DFT results

- CeRe4Zr [P6_3mc]: GGA-PBE heat of formation -0.14 eV per atom
- Al3Co [Pnma]: r²SCAN heat of formation -0.35 eV per atom; vs observed: Al3Co (phase not stated): formation enthalpy -36.4 kcal/mol (298 K)
- B3Lu2O9Sc [C2/c]: r²SCAN heat of formation -3.30 eV per atom
- Al2CaO6Th [Pmn2_1]: r²SCAN heat of formation -3.56 eV per atom
- Fe2P2Sr [I4/mmm]: r²SCAN heat of formation -0.79 eV per atom
- CsPd3Te2 [R-3m]: r²SCAN+rVV10 heat of formation -0.22 eV per atom
- Cs2Cu7Se4Te2 [Cmm2]: r²SCAN heat of formation -0.45 eV per atom
- BaBe2As2 [I4/mmm], no spin: GGA-PBE heat of formation -0.63 eV per atom
- HLu4Mg8 [Cm], no spin: r²SCAN heat of formation -0.09 eV per atom
- c-N4Zr3: r²SCAN heat of formation -1.75 eV per atom
- As2S6Ti3 [R-3m]: r²SCAN heat of formation -1.22 eV per atom
- FeB-type CuLa: r²SCAN heat of formation -0.17 eV per atom
- rock-salt NZr: r²SCAN+rVV10 heat of formation -2.02 eV per atom; vs observed: formation enthalpy -87 kcal/mol, or -1.89 eV/atom (298 K)
- GeS2Th3 [I4/mmm]: GGA-PBE heat of formation -1.49 eV per atom
- YbAu2 [I4/mmm]: r²SCAN+rVV10 heat of formation -0.82 eV per atom
- CdCu3GaS4 [Fmm2]: r²SCAN heat of formation -0.47 eV per atom
- Cu2NiZn3 [P-3m1]: r²SCAN heat of formation -0.15 eV per atom
- Al2Cu2S3Se [C2]: HSE06+D3 heat of formation -0.91 eV per atom
- CeN [Fm-3m]: r²SCAN heat of formation -1.70 eV per atom; vs observed: formation enthalpy -326 kJ/mol (rock salt)
- MgNaO4V [Pnma]: r²SCAN heat of formation -2.67 eV per atom
- LaTe2 [I4/mmm]: GGA-PBE heat of formation -1.17 eV per atom
- BeCuISe [P-4m2]: r²SCAN+rVV10 heat of formation -0.40 eV per atom
- Nb2Se [I4/mmm]: optB86b-vdW heat of formation -0.51 eV per atom
- C15 TaV2 [Fd-3m]: r²SCAN heat of formation -0.12 eV per atom